Simulation summary

Hf3Cu4Si2 (space group P-62m) by GGA-PBEsol => density of electronic states g(E) within roughly 0.4 eV on either side of the Fermi level 0.341 states/eV per atom
PdCu4In (space group F-43m), Mg substituting for In, 1 in 4 by GGA-PBEsol => density of electronic states g(E) within roughly 0.4 eV on either side of the Fermi level 0.367 states/eV per atom
famatinite (Cu$_3$SbS$_4$), lead atom occupying a copper lattice site (site 2 of 2), 1-in-12 replacement by r²SCAN => density of electronic states g(E) within roughly 0.4 eV on either side of the Fermi level 0.314 states/eV per atom
monoclinic W$_2$MoGe$_3$Si$_3$ (space group Cm) by r²SCAN => density of electronic states g(E) within roughly 0.4 eV on either side of the Fermi level 0.147 states/eV per atom
orthorhombic Zr$_3$CP (space group Cmcm) by r2SCAN+SOC => density of electronic states g(E) within roughly 0.4 eV on either side of the Fermi level 0.415 states/eV per atom
CoPtNi2 (space group I-4m2), neutral Ni-on-Pt antisite, 32-atom cell by r2SCAN+rVV10 => density of electronic states g(E) within roughly 0.4 eV on either side of the Fermi level 0.965 states/eV per atom, degree of spin polarisation around E$_F$ -70.65 %, net μ$_{spin}$ per cell 31.41 μB, largest single-site spin moment (m$_{max}$) 2.061 μB
cubic Sr$_3$Ru$_4$Sn$_4$ (space group I$\bar{4}$3m), lead atom occupying a tin lattice site, x_Pb = 25% by MS-PBEl => density of electronic states g(E) within roughly 0.4 eV on either side of the Fermi level 0.688 states/eV per atom
CrN (space group I4/mmm), Sb substituting for Cr, 1 in 16 by GGA-PBEsol => density of electronic states g(E) within roughly 0.4 eV on either side of the Fermi level 0.601 states/eV per atom, degree of spin polarisation around E$_F$ 6.70 %, net μ$_{spin}$ per cell 2.774 μB, largest single-site spin moment (m$_{max}$) 2.087 μB
orthorhombic RuIr$_3$Si$_2$ (space group Pmc2$_1$), nickel atom occupying a silicon lattice site (10-fold site), x_Ni = 25% by r²SCAN => density of electronic states g(E) within roughly 0.4 eV on either side of the Fermi level 0.736 states/eV per atom
trigonal HfVS$_4$ (space group P$\bar{3}$m1), indium atom occupying a vanadium lattice site, 1-in-6 replacement by MVS => density of electronic states g(E) within roughly 0.4 eV on either side of the Fermi level 0.341 states/eV per atom, degree of spin polarisation around E$_F$ 87.50 %, net μ$_{spin}$ per cell 4.01 μB, largest single-site spin moment (m$_{max}$) 1.309 μB
güggenite (MgCu$_2$O$_3$), nitrogen atom occupying an oxygen lattice site (5-fold site), x_N = 16.7% by AM05 => density of electronic states g(E) within roughly 0.4 eV on either side of the Fermi level 0.366 states/eV per atom
tetragonal Sc$_3$Co$_2$Ga (space group P4/mmm), nickel atom occupying a cobalt lattice site, 1-in-8 replacement by GGA-PBEsol => density of electronic states g(E) within roughly 0.4 eV on either side of the Fermi level 0.590 states/eV per atom, degree of spin polarisation around E$_F$ 6.16 %, net μ$_{spin}$ per cell 2.176 μB, largest single-site spin moment (m$_{max}$) 0.606 μB
ScTiAl6 (space group P4/mmm), neutral Al-on-Sc antisite, 32-atom cell by optB86b-vdW => density of electronic states g(E) within roughly 0.4 eV on either side of the Fermi level 0.439 states/eV per atom
tetragonal Ru$_2$ZnAl$_3$ (space group P4/mmm), lithium atom occupying a zinc lattice site, 1-in-4 replacement by rMS-RPBEl (remark: doubtful) => density of electronic states g(E) within roughly 0.4 eV on either side of the Fermi level 0.323 states/eV per atom
Hf2Ta3Mo3C8 (space group P1), neutral Mo vacancy (site 1 of 3), 32-atom cell by HSE (remark: doubtful: the cells may differ in a second way, such as a distortion that only some of them made, so their differences needn't come from the stated change) => density of electronic states g(E) within roughly 0.4 eV on either side of the Fermi level 0.232 states/eV per atom
orthorhombic Ti$_4$GeN$_2$ (space group Cmcm) by GGA-PBEsol => density of electronic states g(E) within roughly 0.4 eV on either side of the Fermi level 0.485 states/eV per atom